With transition-state theory on HSE06-D3(BJ)//r2SCAN+rVV10 with a ωB97M-V cluster correction, we obtain for the reaction O-H* + AlMe2Cl → O-AlMe2* + HCl (first ligand exchange) on α-cristobalite SiO2(101) with 4.9 single silanols per nm² (1.63 nm² cell) (remark: r2SCAN+rVV10 missed its lab check on barriers; this method's largest rise lies between other states) a log10 surface reaction rate constant (s⁻¹, from the adsorbed state, 100 °C) of 4.2, a log10 surface reaction rate constant (s⁻¹, from the adsorbed state, 200 °C) of 5.9, a log10 surface reaction rate constant (s⁻¹, from the adsorbed state, 300 °C) of 7.0 and a log10 surface reaction rate constant (s⁻¹, from the adsorbed state, 400 °C) of 7.9.